## orthorhombic Co₂Te₂ClBr (space group Pmm2), isolated sheet, layer count 2
r²SCAN results
theoretical VBM–CBM gap: 0.00 eV

## SrCa₄Mg, (110)-oriented film, approximately 8 Å thick, indexed in the ordered unit cell, with La on the outermost Ca sites
HSE results
theoretical VBM–CBM gap: 0.00 eV

## orthorhombic CsBr₃ (space group Pnma), (010) facet, 16.4 Å thin film
HISS+SOC results
theoretical VBM–CBM gap: 3.66 eV

## tetragonal ScPt₂Zn (space group P4/mmm), (110) facet, 7.0 Å thin film
HSE results
theoretical VBM–CBM gap: 0.00 eV

## rhombohedral SrCaPtAl (space group R3m), (112̄0) facet, 12.9 Å thin film
TM results
theoretical VBM–CBM gap: 0.00 eV

## tetragonal Fe₄NiPt₅Cu₂ (space group I4/mmm)
GAM results
theoretical VBM–CBM gap: 0.00 eV

## cubic Co₄GaSe₈ (space group F4̄3m)
HSEsol results
theoretical VBM–CBM gap: 0.00 eV

## tetragonal Ta₂Nb₂Mn (space group I4/mmm), (101) facet, 12.4 Å thin film
HISS results
theoretical VBM–CBM gap: 0.00 eV

## tetragonal Sc₄FeAl₃ (space group P4/mmm)
HSE results
theoretical VBM–CBM gap: 0.00 eV

## monoclinic Ag₂InGaS₄ (space group C2/m)
HSE results
theoretical VBM–CBM gap: 1.88 eV

## triclinic BeCdHg₃S₅ (space group P1)
evGW0@r2SCAN results
theoretical VBM–CBM gap: 1.39 eV

## orthorhombic NbVMo₂B₄ (space group Amm2), (010) facet, 7.9 Å thin film
HSE results
theoretical VBM–CBM gap: 0.00 eV